First-principles data

- Ba$_{3}$AgVO$_{6}$ [R-3c, rhombohedral]: PBE+U energy of formation -2.55 eV per atom
- Li$_{2}$TaVS$_{6}$ [R3, rhombohedral]: r²SCAN theoretical band gap 0.50 eV
- In$_{4}$Se$_{3}$S [Pm-3m, cubic], [111] axis strained uniaxially by -1.5%: PET-OMat-S (machine-learned potential) energy relative to the unstrained cell 0.866 meV/atom, uniaxial stress, positive in tension -0.698 GPa
- orthorhombic zinc silicon nitride [Pna2$_{1}$, orthorhombic], P = 5 GPa: GGA-PBEsol mean electron mass 0.35 electron masses
- Ru$_{5}$Ni$_{3}$ [Im-3m, cubic]: GGA-PBEsol energy of formation 0.39 eV per atom
- LiCoP2O7 [P1]: PBE+U volume 10.6 Å³ per atom
- RbCdBr3 [Pm-3m]: GGA-PBEsol theoretical smallest direct gap 1.222 eV
- Mo$_{3}$SnS$_{8}$ [P-6m2, hexagonal]: r²SCAN+D3(BJ) volume 18.9 Å³ per atom
- HfZrN$_{2}$ [P4/mmm, tetragonal], (001) biaxial strain, ε = +0.8%: PW91 theoretical band gap 0.00 eV
- Ba$_{7}$V$_{6}$Al$_{7}$ [P-3m1, trigonal]: GGA-PBE energy of formation 0.26 eV per atom
- 21R-carborundum [R3m, rhombohedral], (0001) biaxial strain, ε = -2%: RPBE hole mass (harmonic mean over directions) 0.763 m_e [observed: unstrained SiC (α, P63mc): hole mass 1 m_e (weighted average)]
- MnNbAs$_{2}$ [P-3m1, trigonal], ε$_{biax}$ = +2% in the (0001) plane, all other strains zero: GGA-PBEsol density of states within about 0.2 eV of the Fermi level 0.696 states/eV per atom, mean Fermi velocity 3.015 10⁵ m/s, spin polarisation near the Fermi level -25.79 %, largest spin moment on one atom 2.385 μB, energy relative to the unstrained cell 9.963 meV/atom, mean in-plane stress, positive in tension 4.701 GPa
- SnSiO$_{4}$ [C2, monoclinic], [010] axis strained uniaxially by -1.5%: GGA-PBEsol (remark: doubtful) hole mass (harmonic mean over directions) 6.223 m_e
- Ti$_{2}$SiGe$_{3}$ [C222, orthorhombic], (001) biaxial strain, ε = +2%: GGA-PBEsol lattice constant a 5.030 Å, lattice constant b 8.616 Å, lattice constant c 8.611 Å, density 6.082 g/cm³, mean distance to the nearest neighbour 2.577 Å, shortest distance from Ge to its first shell of neighbours 2.570 Å
- Mg$_{5}$In [P-62m, hexagonal], [0001] axis strained uniaxially by +1.5%: GGA-PBE volume 23.1 Å³ per atom
- aluminum monophosphide (AlP) [P-6m2, hexagonal]: SCAN volume 16.5 Å³ per atom